{"formula": "trigonal Sr2CaS3 (strontium calcium sulfide)", "sg": "P-3m1", "case": "temperature: 600 K", "xc": "r2SCAN+rVV10", "lattice thermal conductivity within one 100 nm grain (a) [W/(m K)]": 3.1, "lattice thermal conductivity within one 100 nm grain (b) [W/(m K)]": 3.1, "lattice thermal conductivity within one 100 nm grain (c) [W/(m K)]": 2.3}